DFT results

- bare amorphous Al2O3, reaction Al* + 3 HCl(g) + PMe3(g) → Al vacancy holding 3 H + AlCl3(PMe3)(g) at a top Al atom (originally bonded to 3 O), 1.11 nm² cell: HSE06-D3(BJ)//r2SCAN+rVV10 (remark: not checked against measurements; one patch of a glass that a learned potential made) overall reaction energy per atom removed -3.75 eV
- fluorinated monoclinic HfO2(-111), with 18.3 F per nm², reaction Hf* + 4 F* + 2 HCl(g) → Hf vacancy + HfF2Cl2(g) + 2 HF(g) at a top Hf atom (originally bonded to already come out onto the surface, 6.3 Å from its site, and has 6 F), in a rebuilt form of the surface, 1.31 nm² cell: HSE06-D3(BJ)//r2SCAN+rVV10 (remark: r2SCAN+rVV10 missed its lab check on which materials etch; the surface has many rebuilt forms, and lower ones may exist; the surface is metastable, as it has a lower form) overall reaction energy per atom removed 2.89 eV
- bulk AlF3 crystal (space group R-3c), etch reaction AlF3(s) + 2 Hhfac(g) → AlF(hfac)2(g) + 2 HF(g): ωB97M-V//r2SCAN+rVV10 (remark: only r2SCAN+rVV10 has a lab check's verdict) overall reaction energy per atom removed 2.17 eV
- bulk LaF3 (space group P-3c1), etch reaction LaF3(s) + C2H6(g) → LaF2(C2H5)(g) + HF(g): ωB97M-V//r2SCAN+rVV10 (remark: only r2SCAN+rVV10 has a lab check's verdict) overall reaction energy per atom removed 7.52 eV
- bulk ZrF4 crystal (space group C2/c), etch reaction ZrF4(s) + 3 HCOOH(g) → ZrF(HCOO)3(g) + 3 HF(g): rev-vdW-DF2//r2SCAN+rVV10 (remark: only r2SCAN+rVV10 has a lab check's verdict) overall reaction energy per atom removed 2.61 eV
- β-ZrF4 (100) facet, reaction Zr* + 4 F* + CH4(g) → Zr vacancy + ZrF3(CH3)(g) + HF(g) at a top Zr atom (originally bonded to 6 F), 1.54 nm² cell: HSE06-D3(BJ)//r2SCAN+rVV10 (remark: r2SCAN+rVV10 missed its lab check on which materials etch) overall reaction energy per atom removed 5.36 eV
- glassy HfF4, reaction Hf* + 4 F* + 3 HCOOH(g) → Hf vacancy + HfF(HCOO)3(g) + 3 HF(g) at a top Hf atom (originally bonded to 6 F), 1.39 nm² cell: ωB97M-V//r2SCAN+rVV10 (remark: r2SCAN+rVV10 missed its lab check on which materials etch; one site of one small amorphous model) overall reaction energy per atom removed 3.35 eV
- CoCl2(10-14) slab, reaction Co* + 2 Cl* + 2 pyridine(g) → Co vacancy + CoCl2(py)2(g) (py = pyridine) at a top Co atom (originally bonded to 5 Cl), 1.49 nm² cell: r2SCAN+rVV10 (remark: not checked against measurements) overall reaction energy per atom removed 0.12 eV
- fluorinated bixbyite Y2O3(111) with 3.1 F/nm², reaction Y* + 3 F* + Hacac(g) → Y vacancy + YF2(acac)(g) + HF(g) at a top Y atom (originally bonded to 3 O and 3 F), 1.94 nm² cell: rev-vdW-DF2//r2SCAN+rVV10 (remark: r2SCAN+rVV10 missed its lab check on which materials etch) overall reaction energy per atom removed 7.12 eV
- YF3(010) slab, reaction Y* + 3 F* + Hhfac(g) → Y vacancy + YF2(hfac)(g) + HF(g) at a top Y atom (originally bonded to 8 F), 1.66 nm² cell: ωB97M-V//r2SCAN+rVV10 (remark: r2SCAN+rVV10 missed its lab check on which materials etch) overall reaction energy per atom removed 5.82 eV
- bulk LiF (space group Fm-3m), etch reaction LiF(s) + HCOOH(g) → Li(HCOO)(g) + HF(g): rev-vdW-DF2//r2SCAN+rVV10 (remark: only r2SCAN+rVV10 has a lab check's verdict) overall reaction energy per atom removed 2.37 eV
- fluorinated anatase TiO2(101), with 10.3 F per nm², reaction Ti* + 4 F* + 3 Hhfac(g) → Ti vacancy + TiF(hfac)3(g) + 3 HF(g) at a top Ti atom (originally bonded to 4 O and 2 F), 1.16 nm² cell: r2SCAN+rVV10 (remark: this method missed its lab check on which materials etch; the last uptake includes an O atom's return to its site) overall reaction energy per atom removed 3.99 eV
- clean bixbyite In2O3(111), reaction In* + 3 HCl(g) + N2H4(g) → In vacancy holding 3 H + InCl3(N2H4)(g) at a top In atom (originally bonded to 5 O), 1.78 nm² cell: HSE06-D3(BJ)//r2SCAN+rVV10 (remark: not checked against measurements; the last uptake includes an O atom's return to its site) overall reaction energy per atom removed -2.75 eV
- fivefold site on the (100) surface of ScF3, reaction Sc* + 3 F* + CH3OH(g) → Sc vacancy + ScF2(OCH3)(g) + HF(g) at a top Sc atom (originally bonded to 5 F), 1.62 nm² cell: ωB97M-V//r2SCAN+rVV10 (remark: r2SCAN+rVV10 missed its lab check on which materials etch; the vacancy's form may be peculiar to r2SCAN+rVV10) overall reaction energy per atom removed 5.93 eV
- amorphous HfO2 with 6.7 F per nm², reaction Hf* + 4 F* + CH4(g) → Hf vacancy + HfF3(CH3)(g) + HF(g) at a top Hf atom (originally bonded to 5 F and 1 O), 1.19 nm² cell: RPBE//r2SCAN+rVV10 (remark: r2SCAN+rVV10 missed its lab check on which materials etch; one patch of a glass that a learned potential made; the surface is metastable, as it has a lower form) overall reaction energy per atom removed 3.72 eV
- fluorinated β-Ga2O3(010), with 11.6 F per nm², reaction Ga* + 3 F* + HBr(g) → Ga vacancy + GaF2Br(g) + HF(g) at a top Ga atom (originally bonded to 3 F and 2 O), 1.37 nm² cell: rev-vdW-DF2//r2SCAN+rVV10 (remark: r2SCAN+rVV10 missed its lab check on which materials etch; the surface is metastable, as it has a lower form) overall reaction energy per atom removed 3.43 eV